Computed values

## BaSr2Ca3Mg6 (space group C2/m)
PBEsol results
bulk modulus B: 22 GPa

## BaSr2Sc4O9 (space group R-3m)
rigid-ion Morse (force field) results
bulk modulus B: 131 GPa

## Nb5VAl2 (space group I4/mmm)
PET-OMat-S (machine-learned potential) results
bulk modulus B: 150 GPa

## W6GeSi (space group Pm-3)
PBEsol results
bulk modulus B: 290 GPa

## Sc2Te (space group I4/mmm)
HISS results
bulk modulus B: 79 GPa

## RbLi2F3 (space group I4/mmm)
HSE06 results
bulk modulus B: 48 GPa

## Sn2AlTaO6 (space group R-3)
PBEsol results
bulk modulus B: 157 GPa

## Rb2PdClF2Br (space group Amm2)
PBEsol results
bulk modulus B: 17 GPa

## LaCuSi3 (space group I4mm)
PBEsol results
bulk modulus B: 103 GPa

## GeHfN2O (space group Cm)
PBEsol results
bulk modulus B: 118 GPa

## Ag2HgSnSTe3 (space group Cm)
r²SCAN results
bulk modulus B: 40 GPa

## WCo3Al2 (space group P4/mmm)
PET-OMat-S (machine-learned potential) results
bulk modulus B: 203 GPa

## Cu3Ir (space group I4/mmm)
PET-MAD-S 1.6 (machine-learned potential) results
bulk modulus B: 190 GPa

## IrSF (space group P3m1)
PBEsol+D3(BJ)-ATM+SOC results
bulk modulus B: 64 GPa

## Na4LiInO4 (space group C2)
PBEsol results
bulk modulus B: 53 GPa

## Sc2Ru3Ir (space group R-3m)
SevenNet-l3i5 (machine-learned potential) results
bulk modulus B: 191 GPa

## Pb5C2Ge3 (space group Cm)
PET-OMat-S (machine-learned potential) results
bulk modulus B: 47 GPa

## LuYInGa (space group P4mm)
MACE-MPA-0 (machine-learned potential) results
remark: doubtful: it relaxed to a cell whose proportions differ from the given one's by over 8%
bulk modulus B: 61 GPa

## InGaBP3 (space group P3m1)
PET-OMat-S+D3(BJ) (machine-learned potential) results
bulk modulus B: 88 GPa

## BaGa2As2 (space group R-3m)
PET-OMat-S (machine-learned potential) results
bulk modulus B: 47 GPa

## LuSc3N4 (space group P-6m2)
SevenNet-0 (machine-learned potential) results
bulk modulus B: 159 GPa

## Mg2GeS4 (space group I-42m)
MACE-MPA-0 (machine-learned potential) results
bulk modulus B: 35 GPa

## Cs2CdGeS4 (space group I-4)
PBEsol results
bulk modulus B: 28 GPa

## NbB4 (space group Immm)
PBEsol results
bulk modulus B: 255 GPa